Calculated properties

- HfZrN2(10-14) slab [R-3m, no. 166]: r2SCAN+rVV10 γ_surf 1.92 J m-2
- In3SiCN3 [Pm], (011) surface: DFT-r2SCAN (remark: may be polar) γ_surf 1.49 J m-2
- LiSm2IrO6(1 0 -1) slab [P21/c, no. 14]: DFT-r2SCAN γ_surf 1.30 J m-2
- La2Cu7Ga3(1 0 -1) slab [P2/m, no. 10]: DFT-r2SCAN γ_surf 1.20 J m-2
- Mg2In2S5 [P3m1], (0001) surface: r2SCAN+rVV10 γ_surf 0.30 J m-2
- Zr8CO3(1 1 0) slab [C2/m, no. 12]: DFT-PBEsol γ_surf 1.68 J m-2
- Ti2VC2(0001) slab [R-3m, no. 166]: DFT-r2SCAN γ_surf 1.95 J m-2
- orthorhombic platinum silicide(2 1 0) slab: DFT-r2SCAN γ_surf 1.32 J m-2
- Zr3O [P6322], (11-20) surface: DFT-r2SCAN γ_surf 1.87 J m-2
- Nb3V(1 3 0) slab [Cmcm, no. 63]: DFT-r2SCAN γ_surf 2.35 J m-2
- HfTeO5(0 0 1) slab [C2/c, no. 15]: r2SCAN+rVV10 γ_surf 1.42 J m-2
- Li2SnSe3(1 1 1) slab [Cc, no. 9]: r2SCAN+rVV10 γ_surf 0.48 J m-2
- CePt2Si2(1 1 1) slab [P4/nmm, no. 129]: DFT-r2SCAN γ_surf 1.42 J m-2
- C3H3O3N7(0 1 -1) slab [P-1, no. 2]: r2SCAN+rVV10 γ_surf 0.17 J m-2
- Ag2CuSbTe4(0 0 1) slab [I-42m, no. 121]: r2SCAN+rVV10 (remark: perhaps lowered by a distortion) γ_surf 0.32 J m-2
- Y2BC2(1 0 3) slab [I4/mmm, no. 139]: r2SCAN+rVV10 γ_surf 1.91 J m-2
- Li2In2GeSe6(2 0 1) slab [Cc, no. 9]: DFT-r2SCAN γ_surf 0.34 J m-2
- Pb3GeO5(1 0 0) slab [P21, no. 4]: DFT-r2SCAN γ_surf 0.41 J m-2
- AcTiGe3(0001) slab [P63/mmc, no. 194]: DFT-r2SCAN γ_surf 1.26 J m-2
- Ca7PbZn24O32(-1 1 1) slab [P1, no. 1]: DFT-r2SCAN γ_surf 0.76 J m-2
- AgP15(0 0 1) slab [P-1, no. 2]: r2SCAN+rVV10 γ_surf 0.21 J m-2
- Mo7Cr(01-12) slab [R-3m, no. 166]: DFT-r2SCAN γ_surf 2.94 J m-2
- MnIr2(0 1 0) slab [Cmcm, no. 63]: DFT-r2SCAN γ_surf 2.31 J m-2
- HfTiO4 [Cmmm], (100) surface: DFT-r2SCAN γ_surf 1.18 J m-2